Simulation summary

1. Rh(CH2CHCCH2) on the (111) surface of rhodium: rev-vdW-DF2 shortest bond from adsorbate Rh to surface Rh 2.55 Å, minimum bond length from adsorbed-species carbon to surface rhodium 2.12 Å, Rh–C bond length in the adsorbate 2.04 Å, max. C-C bond length (adsorbate) 1.47 Å
2. SiMe3(NHSiMe3) adsorbed on Ge(100)-(2×1), with one H on each dimer atom, 0.78 intact molecules per nm²: rev-vdW-DF2//r2SCAN+rVV10 (remark: not checked against measurements) adsorption energy, negative when adsorption is favourable -0.45 eV
3. 5-layer stack of MoS2 in AbA CaC AbA BcB CaC stacking, stacking listed bottom to top, anions in uppercase: DFT-LDA (remark: not checked against measurements) lattice constant (fixed at the monolayer value) 3.120 Å, electrostatic potential difference (vacuum above minus vacuum below) -165.0 mV, OOP 2D polarization (positive when pointing up) -1.461 pC/m
4. Lu adatom on Al-terminated L12 Al3Lu(110), bulk-terminated, minimum-surface-energy termination: r2SCAN + transition-state theory with r2SCAN vibrations (remark: this method missed its lab check on pure metals' adatoms; its lowest form is Lu on Al's site plus Al adatom; a lower path may exist; uses lower magnetic states in which it wasn't relaxed; this ideal face wouldn't be stable in equilibrium) log10 of the single-defect diffusivity in the [001] direction in cm² s⁻¹ at 300 °C -10.9, log10 of the mass-transfer surface diffusivity δs·Ds in cm^3/s along [001] at 100 °C, stoichiometric composition -34.0, log10 of the mass-transfer surface diffusivity δs·Ds in cm^3/s along [001] at 300 °C, stoichiometric composition -25.0, log10 of the mass-transfer surface diffusivity δs·Ds in cm^3/s along [001] at 400 °C, stoichiometric composition -22.5
5. Ga2O3 in the amorphous phase, O atom (bonded to 3 Ga; 2.92 Å from the defect) at interstitial H (charge +1; as a hydroxyl; nearest metals Ga at 2.3 Å, Ga at 2.3 Å, Ga at 2.8 Å, Ga at 2.8 Å and Ga at 3.2 Å): HSE06 on r2SCAN geometries (remark: such values missed their lab check; a learned potential made the glass) ¹⁷O C_Q 4.00 MHz
6. reaction of RuF5 with N2H4 to form Ru(NH2NH)F4 and HF in the gas phase: transition-state theory with Eckart tunneling on ωB97M-V//ωB97X-D3(BJ) (remark: this method missed its lab check on rates; in ωB97M-V at 300 °C it's limited by collisions, so only an upper bound; needs a change of spin, so may be far slower; overstated, as the saddle lies below the reactants) log10 of the reaction probability per collision (100 °C, quartet path, high-pressure limit) 0.0, log10 of the reaction probability per collision (200 °C, quartet path, high-pressure limit) 0.0, log10 of the reaction probability per collision (300 °C, quartet path, high-pressure limit) 0.0, log10 of the reaction probability per collision (400 °C, quartet path, high-pressure limit) 0.0
7. Zn-doped, O-deficient anatase TiO2 (2 Zn_Ti + 2 V_O in 8 f.u.), most stable arrangement identified, P21 cell fully relaxed at 0 GPa, ideal anatase axis convention with a ≤ b: DFT-LDA (remark: the same calculation in PBEsol on the r2SCAN+rVV10 structure missed its lab check; the anatase cell is probably only metastable; the anatase cell is partly reconstructed) electronic contribution to the permittivity along a 5.52, ε∞ (E ∥ b) 5.67, cc component of the high-frequency dielectric tensor ε∞ 5.92
8. pristine RuAl(110), Ru atom (bonded to 10 C) of intact adsorbed RuCp2, coverage = 1.00/nm2: RPBE ΔSCF on r2SCAN+rVV10 geometries (remark: not checked against measurements; at best metastable, as a reacted form is lower; a charge-transfer final state, so the main line may lie higher; less sure for a transition metal in a compound) core-level Ru 3d5/2 binding-energy shift (relative to Ru bonded to 10 C in gaseous RuCp2, after adding the adsorbate-free surface's work function) -0.67 eV
9. amorphous InGaZnO4, O atom (neighbours Ga at 1.89 Å (which has 4 O), Ga at 1.91 Å (4 O), Zn at 2.08 Å (4 O), Zn at 2.14 Å (4 O); 2.8 Å from the defect) at an O vacancy (charge 0; the missing O was bonded to 2 Ga and 1 Zn; nearest metals Ga at 1.3 Å, Zn at 1.9 Å, Ga at 2.5 Å, Ga at 3.1 Å and Zn at 3.4 Å): LAK ΔSCF on r2SCAN geometries (remark: not checked against measurements; a learned potential made the glass) ΔBE(O 1s) relative to the O mean in the defect-free film 1.06 eV
10. gas-phase reaction TiBr4 + H2 → TiHBr3 + HBr: ωB97M-V//PBE0-D3(BJ) (remark: not checked against measurements) enthalpy of activation at 298 K (one step, relative to separated reactants) 166.0 kJ mol⁻¹, Gibbs free energy of activation at 298 K and 1 bar (one step, relative to separated reactants) 195 kJ mol⁻¹, Gibbs free energy of activation at 500 K and 1 bar (one step, relative to separated reactants) 216 kJ mol⁻¹, Gibbs free energy of activation at 700 K and 1 bar (one step, relative to separated reactants) 238 kJ mol⁻¹
11. the aqueous cleavage of the Ga-O bond of Ga(OH)2(H2O)-OGa(OH)2(H2O) (a cluster model of Ga2O3) by water, 3 further explicit waters, in pure water, hydrolysis: PBE0-D3(BJ)/SMD//B3LYP-D4 (remark: this method missed its lab check; the change with temperature is unreliable; the metal has fewer neighbors than in many solids, so may react far more easily than its film; the metal may hold too few waters; ωB97M-V's barriers on metals are below measured ones; forms with a further bridge, which can be much lower, were left out) common logarithm of the transition-state theory (TST) rate per bond per second in pure water at 80 °C 7.3, common logarithm of the transition-state theory (TST) rate per bond per second in pure water at 160 °C 6.7
12. the transition state of the gas-phase reaction Hf(N(CH3)2)4 + cyclo[CH2SiH2CH2SiH2] → Hf(CH2SiH2CH2SiH2N(CH3)2)(N(CH3)2)3, singlet path; second reactant: a molecular model of a carbosilane ring of two Si; surface modeled: a low-k organosilicate: ωB97X-D3(BJ) (remark: another of the model's groups binds in the highest saddle, which may lie too low) imaginary frequency ν‡ (absolute value) 148 1/cm, additional inter-reactant Hf–Si bond distance 2.85 Å, MBO(Hf–Si) for the additional bond between reactants 1 and 2 0.22, additional inter-reactant Hf–H bond distance 2.32 Å, MBO(Hf–H) for the additional bond between reactants 1 and 2 0.20, net Hirshfeld charge on the first reactant moiety 0.10 e
13. complex of Mo(CH3)Cl4 with Al(CH3)2Cl formed when MoCl5 and Al(CH3)3 exchange ligands in the gas phase, doublet spin state: ωB97M-V//ωB97X-D3(BJ) (remark: not checked against measurements) relative enthalpy ΔH at 298 K (isolated reactants taken as zero) -173.6 kJ mol⁻¹
14. amorphous In-Ga-Zn oxide (In:Ga:Zn = 3:1:2), Zn atom (neighbours O at 1.85, 1.94, 1.99 and 2.28 Å; nearest metal Zn at 2.78 Å; 2.86 Å from the defect) at an O vacancy (charge +2; the missing O was bonded to 1 In, 1 Ga and 2 Zn; nearest metals Zn at 2.6 Å, Zn at 2.9 Å, Ga at 3.1 Å, In at 3.1 Å and In at 3.4 Å): r2SCAN meta-GGA (remark: not checked against measurements; a learned potential made the glass; includes a lasting rearrangement of the glass; without the cell's charged background, about 0.2 eV higher per unit of positive charge; with the core hole its sign may differ) initial-state contribution to the Zn 1s binding energy shift from the average over Zn atoms in the defect-free film 0.48 eV, initial-state ΔBE(Zn 1s) vs. the same atom without the defect 0.54 eV
15. clean Mo(110) surface, reaction [O]* + Mo(CO)6 → [O]Mo(CO)5* + CO at a full inhibitor layer of CF3COOH (bound by CF3COOH → C2OF3* + O* + ½ H2; 3.9 per nm²), less one molecule per cell,, in-plane cell area 1.54 nm², pressure of the gas 10 Pa: transition-state theory on r2SCAN+rVV10 (remark: not checked against measurements; no saddle was found; the products lie above the transition state; with estimated vibrations) log10 of the net rate per site in s⁻¹ at 150 °C, ignoring competing reactions -2.9, log10 of the net rate per site in s⁻¹ at 250 °C, ignoring competing reactions -1.9, log10 of the net rate per site in s⁻¹ at 350 °C, ignoring competing reactions -1.4
16. the gas-phase dissociation Nb(vinyl)F4 → NbF4 + C2H3: PBE0-D3(BJ)//ωB97X-D3(BJ) (remark: not checked against measurements) bond strength (BDE, 0 K) 2.65 eV